First-principles data

Sc at the Si position in ZrSi2 (zirconium silicide) (space group No. 63) (most stable of the symmetry-inequivalent sites) was studied in optB86b-vdW on r2SCAN geometries (remark: not checked against measurements), where its Sc impurity formation energy, referenced to bulk Sc and bulk Si equals 0.71 eV. F diffusing interstitially in Ta4N5 (tantalum nitride) (space group No. 87) (via kick-out of N by F, along the fastest direction [001], p(HF) = p(H2) = 1 bar, assuming a dilute solution and no compound formation) was studied in RPBE + harmonic transition-state theory on rescaled r2SCAN geometries and vibrations (remark: not checked against measurements; one hop wasn't confirmed by a DFT saddle, so a barrier may be higher), where its log₁₀ of the permeability Φ (atoms m⁻¹ s⁻¹) at 100 °C equals -62.8, its log₁₀ of the permeability Φ (atoms m⁻¹ s⁻¹) at 400 °C equals -26.8 and its log₁₀ of the permeability Φ (atoms m⁻¹ s⁻¹) at 800 °C equals -10.0. a shorted metal-ferroelectric-metal structure of Pca2_1 Hf0.5Zr0.5O2(001) with Ti-terminated TiN(111) as top and bottom electrodes (8 cation planes thick, ordered alloy, rock-salt TiN strained to fit the film, abrupt single-domain model, polarization counted from cubic fluorite, polarized from bottom to top, with one added O atom between cation planes 4 and 5 from the bottom, one per 79 Å², neutral cell) was studied in spin-polarized r2SCAN+rVV10 on geometries relaxed without spin (remark: not checked against measurements; the added atom left the layer that it was put in; the film became distorted at an interface), where its formation energy of the added O, relative to O2 at 0 K, uncorrected equals -4.93 eV. Within HSE, Ba at the Zn position in zinc blende ZnSe (space group No. 216) (remark: a charge may not be stable; the host's gap may be too narrow) is found to have a trap level Et − Ev (2+/+) of 0.16 eV, a trap depth Ec − Et (2+/+) of 2.26 eV, a trap level Et − Ev (+/0) of 0.18 eV and a donor ionization energy (+/0) of 2.24 eV. The Mg-Zn pair (Mg_Ga–Zn_Ga) in beta-Ga2O3 (space group No. 12) (charge -1, spin 1/2, on the Ga site with 4 O at a mean 1.84 Å and the Ga site with 6 O at a mean 2.00 Å, about C1 symmetry, nucleus: Ga with 6 O at 1.94 to 2.10 Å, 3.4 Å from the atom with the most spin) was studied in r2SCAN on HSE06 geometries (remark: the isotropic part lacks core polarization; in a test radical the isotropic part was over 25% off the all-electron value), where its ⁶⁹Ga isotropic hyperfine coupling equals -14.7 MHz and its Ga-69 dipolar hyperfine constant A_dip (A∥ = A_iso + 2A_dip) equals 0.40 MHz. Within r2SCAN-D4//ωB97X-D3(BJ), the gas-phase protolysis Sc(Me-amd)Cp2 + N2H4 → Sc(NH2NH)Cp2 + HMe-amd (HMe-amd: N,N'-dimethylacetamidine, Me-amd: N,N'-dimethylacetamidinate) (remark: the same calculation in ωB97M-V missed its lab check on activation energies; the saddle lies below the separated products) is found to have an enthalpy barrier at 298 K with respect to the free reactants on the singlet potential energy surface of -26.7 kJ mol⁻¹. A Zn atom (bonded to 4 O; 3.73 Å from the defect) at an O vacancy with one H 4.4 Å away (charge +1; as H on metal; the missing O was bonded to 2 Ga and 1 Zn; the metals nearest to the vacant site are Ga at 1.8 Å, Ga at 2.0 Å, Zn at 2.7 Å, Zn at 2.9 Å and Zn at 3.2 Å) in a-InGaZnO4 obtained at a quenching rate of 3 K ps⁻¹ was studied in r²SCAN (remark: not checked against measurements; a learned potential made the glass; without the cell's charged background, about 0.2 eV higher per unit of positive charge; with the core hole its sign may differ), where its initial-state Zn 1s core-level shift (CLS) from the mean Zn binding energy in the defect-free film equals 0.03 eV and its Zn 1s binding energy shift without final-state effects, relative to the same atom in the absence of the defect equals -0.05 eV. surface decomposition of CH3N* to CH2N* + H* on the Al termination of NiAl(100) was studied in harmonic transition-state theory on r2SCAN+rVV10//rev-vdW-DF2 (remark: the same calculation in rev-vdW-DF2 missed its lab check on barriers), where its lg(k_fwd/s⁻¹) at 200 °C equals 11.1, its lg(k_fwd/s⁻¹) at 300 °C equals 11.4, its lg(k_fwd/s⁻¹) at 400 °C equals 11.6 and its log10(k_rev/s⁻¹) at 300 °C, per site at unit coverages equals 9.4. Within HSE06 ΔSCF on r2SCAN+rVV10 geometries, an N atom (in C9H17N2Zr; bonded to 2 C and Zr; N-C 1.44 Å, N-Zr 2.08 Å) of the adsorbed product of the step O-H* + ZrCp(NMe2)3 → O-Zr(C5H5)(NMe2)2* + HNMe2 on hydroxyl-covered m-HfO2(-111) with terminal OH at 2.3/nm², bridging OH at 2.3/nm² and H2O at 2.3/nm² (surface coverage 0.76 nm⁻²) (remark: not checked against measurements; the product may have lower forms) is found to have a N 1s CLS relative to gas-phase ZrCp(NMe2)3 reference (N bonded to 2 C and Zr, mean over 3 atoms) of -0.52 eV. Within HSE06//r2SCAN+rVV10, the reaction O(surface) + 2 HF(g) → 2 F(surface) + H2O(g) on hexagonal La2O3(0001), initially bare, with 7.5 O per nm² each replaced by 2 F (1.20 nm² surface cell) (remark: not checked against measurements; a rebuilt layer, which a real surface needn't reach) is found to have a cumulative average reaction energy up to this coverage, starting from zero of -3.30 eV and an average reaction energy from 5.8 per nm² to this coverage of -3.31 eV. acetic acid adsorbed on bare anatase TiO2(001) (coverage 0.78 per nm², reacted: split into C2H3O2 (on Ti) and H (on O), 1 O-H bond opened) was studied in rev-vdW-DF2//r2SCAN+rVV10 (remark: the real surface's reconstruction is left out; the surface is metastable, as it has a lower form; other products may be lower), where its adsorption energy with surface reaction, referenced to the gas-phase molecule (exothermic negative) equals -2.49 eV. Within rev-vdW-DF2, an ordered monolayer of the thiol C6HF5S (R-SH → RS* + ½ H2, R = pentafluorophenyl) on (110) face of bare molybdenum (coverage 4.09 molecules nm⁻², 2 per surface cell) (remark: not checked against measurements) is found to have a ΔE_rxn per molecule (vs uncoated surface + gas, negative if favourable) of -2.68 eV, an areal reaction energy ΔE/A (uncoated surface and gas as reference, ΔE < 0 favorable) of -11.0 eV/nm² and a work function of the bare surface of 4.85 eV. gaseous CrS2 (name: chromium disulfide) was studied in binary-encounter-Bethe (BEB) theory on Hartree-Fock orbitals with an ωB97M-V threshold (remark: not checked against measurements; its ionization threshold is unsure; Hartree-Fock's electronic state differs from DFT's, so it's rougher; spin-contaminated), where its total electron-impact ionization cross section at 10 eV equals 0.208 Å² and its total electron-impact ionization cross section at 12 eV equals 1.16 Å². the reaction of TaH(CH3O)4 with H2 to form TaH2(CH3O)3 and CH3OH in the gas phase was studied in ωB97M-V//ωB97X-D3(BJ) (remark: this method missed its lab check on transition metals' reaction enthalpies), where its ΔH of reaction at 298 K equals 140.0 kJ mol⁻¹, its ΔG of reaction at 100 °C and 1 bar equals 119.5 kJ mol⁻¹, its ΔG of reaction at 200 °C and 1 bar equals 113.8 kJ mol⁻¹, its ΔG of reaction at 300 °C and 1 bar equals 108.4 kJ mol⁻¹ and its ΔG of reaction at 400 °C and 1 bar equals 103.1 kJ mol⁻¹. Within rev-vdW-DF2, atomic N adsorbed on Ru(0001) precovered with 1.3 cod per nm² (1.59 nm² cell, cod: 1,5-cyclooctadiene) (remark: this method missed its lab check on clean surfaces) is found to have a ΔE_form (ref. NH3(g) and H2(g)) of -0.38 eV. a Si dangling bond (backed by two Si and one O) near the interface of HfSiO4 on Si(001) (0.7 Å into the Si from interface 1, the upper (001) face of Si against HfSiO4, total charge 0, reaction: Si-H + H′2 → Si-H′ + HH′) was studied in r2SCAN+rVV10 (remark: one path at one site in one model; the same calculation in HSE06 missed its lab check), where its EIS − [E(neutral passivated site) + E(H2, gas)] equals 0.10 eV and its relative energy of the transition structure (zero: neutral passivated defect alone + gaseous H2) equals 2.24 eV. Within rev-vdW-DF2, an ordered monolayer of the carboxylic acid C7H5F9O2 (R-COOH → RCOO* + ½ H2, R = 1H,1H,2H,2H-perfluorohexyl) on (111) face of bare iridium (coverage 2.62 molecules nm⁻², 1 per surface cell) (remark: this kind of calculation missed its lab check; such changes were mostly too negative) is found to have a work function shift ΔΦ on coating of -1.22 eV. Within rev-vdW-DF2, the band of the bend of OH bonded to Si (mixed with the Si-O stretch of OH bonded to Si; motion of the slab's own bonds; the 3rd highest in wavenumber of 3 such; one mode per cell) at the reacting site before the step B-O-H* + HfCl4 → B-O-HfCl3* + HCl (earlier: BCl3 binds at O-H and loses Cl as HCl, then H2O replaces the grafted group's Cl with OH, releasing HCl (twice)) on α-cristobalite SiO2(101) with 4.9 single silanols per nm² (1.6 nm² cell) (remark: such values missed their lab check in r2SCAN+rVV10) is found to have a harmonic vibrational frequency of 866 1/cm. An O atom (bonded to 3 In at 2.06 to 2.18 Å) in amorphous In-Ga-Zn oxide (In:Ga:Zn = 3:1:1) (defect-free, quenched sample 5) was studied in r2SCAN with semicore states (remark: such values missed their lab check; a learned potential made the glass), where its nuclear quadrupole coupling constant C_Q of ¹⁷O equals 3.09 MHz. the reaction PtCl2(CO)2* → PtCl2(CO)* + CO* on Si-terminated PtSi(011) (axes b < a < c) precovered with 17.7 Pt per nm² (surface cell area 1.58 nm²) was studied in rev-vdW-DF2 (remark: the surface itself rearranges), where its breaking Pt-C bond distance at the TS equals 2.31 Å, its imaginary frequency of the transition state (magnitude, rigid slab) equals 135 1/cm, its q_ads(TS), net Bader charge equals -0.47 e and its ZPVE correction to the forward barrier height equals -0.01 eV. Within DD-PBE0 on HSE06 geometries, the Al-Al pair (Al_Si–Al_Si) in zircon-type ZrSiO4 (charge -1, spin 1/2, about Cs symmetry, nucleus: O with 1 Al at 1.73 Å and 2 Zr at 2.05 to 2.20 Å, 2.78 Å from the atom with the most spin, mean of 2 alike) (remark: this charge is never the stable one) is found to have an a_iso(¹⁷O) of -4.18 MHz, an anisotropic part b of the ¹⁷O hyperfine interaction (A∥ = a_iso + 2b) of -5.79 MHz and a net spin within the atom's Voronoi cell of 0.032 electrons. gaseous AlMe2(AsH3)⁻ (singlet, in loosely held pieces, anion of: (arsine)dimethylaluminium) was studied in ωB97X-D3(BJ), where its shortest Al–C distance equals 2.043 Å and its Al–As interatomic distance equals 4.719 Å. An N atom (in C10H24N3W; bonded to C and W; accepting an H bond from O; one of 2 alike) of the adsorbed product of the step O-H* + W(NtBu)2(NMe2)2 → O-W(NtBu)2(NMe2)* + HNMe2 on hydroxylated α-Al2O3 (0001) facet with bridge-bonded OH at a surface concentration of 15.3/nm² (surface coverage 0.73 nm⁻²) was studied in HSE06 ΔSCF on r2SCAN+rVV10 geometries (remark: its lab check passed, but had no case like this; the product may have lower forms), where its N 1s BE (vs. E_vac of the adsorbate-free surface, one-point calibration to experiment) equals 400.52 eV. Mn on Ir's site in IrO2 (space group P42/mnm) was studied in optB86b-vdW on r2SCAN geometries (remark: not checked against measurements), where its Mn impurity formation energy, referenced to bulk Mn and bulk Ir equals -2.54 eV. The Ti-O pair (Ti_Zr–O_i) in monoclinic ZrO2 (space group No. 14) (net charge -2 e) was studied in r²SCAN (remark: such values missed their lab check), where its initial-state ΔBE(O 1s) vs. defect-free crystal (single atom at r = 4.4 Å from defect center) equals -0.47 eV. A surface Ni atom (bonded to 4 Si, and to Cl of the adsorbate; 0.2 Å above the adsorbate-free surface's top heavy atom) beside intact adsorbed SiMe2Cl2 on bare, unpassivated NiSi(010) (space group No. 62, Pnma setting, b shortest) (surface coverage 0.89 nm⁻²) was studied in r2SCAN ΔSCF on r2SCAN+rVV10 geometries (remark: its lab check passed, but had no case like this; the thin slab distorts; the surface is metastable, as it has a lower form; its calibration, in a metal, may not carry over; at best metastable, as a reacted form is lower), where its Ni 2p3/2 binding energy (referenced to the Fermi level, calibrated to one measured line) equals 852.87 eV. Within r2SCAN+rVV10, a Pca2_1 Hf0.5Zr0.5O2(001) ferroelectric capacitor with CoAl(110) top and bottom electrodes in short circuit (8 cation planes thick, ordered alloy, CsCl-type CoAl strained to fit the film, abrupt single-domain model, polarization counted from cubic fluorite, polarized from bottom to top, with one O vacancy in the outermost layer at the bottom interface, one per 79 Å², neutral cell, planes counted from the interface that the polarization points away from) (remark: not checked against measurements; the electrode is strained by up to 6.9%) is found to have an avg. cation Bader charge, cation plane no. 7 of 2.67 e and an avg. cation Bader charge, cation plane no. 8 of 2.38 e. A C atom (in C5MoO5; bonded to O and Mo, and to 3 Ni of the surface; one of 3 alike) of reacted Mo(CO)6 (split into C5MoO5 (on Ni) and CO (on Ni)) on clean (111) surface of nickel (surface coverage 1.20 nm⁻²) was studied in RPBE ΔSCF on r2SCAN+rVV10 geometries (remark: not checked against measurements; other products may be lower), where its C 1s core-level shift (work function of the adsorbate-free surface added) with respect to C bound to O and Mo in gaseous molybdenum hexacarbonyl equals -2.97 eV. An O atom (neighbours Zn at 1.97 Å (which has 4 O), In at 2.11 Å (4 O), In at 2.17 Å (6 O); 2.33 Å from the defect) at an O vacancy (charge +2; the missing O was bonded to 3 In and 1 Zn; nearest metals In at 2.1 Å, In at 2.2 Å, Zn at 2.3 Å, In at 2.7 Å and Zn at 3.2 Å) in amorphous indium zinc oxide with an atomic In:Zn ratio of 2:1 (spectral broadening 1 eV, measured ZnO peak used as the energy calibration standard) was studied in LAK with a full core hole on r2SCAN geometries (remark: not checked against measurements; a learned potential made the glass; includes a lasting rearrangement of the glass), where its σ_peak (O K-edge absorption, 1st of 5 peaks) equals 0.80 Mb, its oxygen K-edge photoabsorption cross section at peak 2 of 5 equals 0.77 Mb, its peak absorption cross section σ_peak at the oxygen K edge (3rd peak out of 5) equals 0.75 Mb, its O K-edge XAS intensity at the top of peak 4 of 5 (as a cross section) equals 0.42 Mb and its O K-edge XAS intensity at the top of peak 5 of 5 (as a cross section) equals 0.36 Mb. Within G0W0@ωB97X-D3(BJ)//ωB97X-D3(BJ), gaseous Si(NMe2)2(NEtMe) (name: bis(dimethylamido)(ethylmethylamido)silicon) (remark: not checked against measurements) is found to have a binding energy of occupied level 7 counted down from the HOMO, degenerate levels counted once of 12.1 eV, a binding energy of occupied level 8 counted down from the HOMO, degenerate levels counted once of 12.4 eV, a binding energy of occupied level 9 counted down from the HOMO, degenerate levels counted once of 12.9 eV, a binding energy of occupied level 10 counted down from the HOMO, degenerate levels counted once of 13.2 eV, a binding energy of occupied level 11 counted down from the HOMO, degenerate levels counted once of 13.4 eV and a binding energy of occupied level 12 counted down from the HOMO, degenerate levels counted once of 13.8 eV. Within r2SCAN + harmonic transition-state theory, a missing O atom near the interface of SiO2 with 4H-SiC(11-20) (0.0 Å into the amorphous SiO2 from interface 1, total charge +1, reaction: Si-H-Si → Si-Si + H on a nearby anion) (remark: one path at one site in one model; only H's modes are counted; no tunnelling; not checked against measurements) is found to have a ratio of forward rate constants for H and D, kf(H)/kf(D), at 125 °C of 1.9, a ratio of forward rate constants for H and D, kf(H)/kf(D), at 400 °C of 1.6, a reverse H/D kinetic isotope effect at 125 °C of 3.8 and a reverse H/D kinetic isotope effect at 400 °C of 2.3. Within transition-state theory on RPBE with PBEsol's prefactor, the isolated Pd adatom on Rh(111) at an A step (square microfacet) (remark: the same calculation in r2SCAN+rVV10 missed its lab check on barriers; only a scale, as the barrier is under 3 kT) is found to have a terrace diffusion hop rate per path at 250 °C of 1.4e+11 s⁻¹ and a terrace diffusion hop rate per path at 400 °C of 2.4e+11 s⁻¹.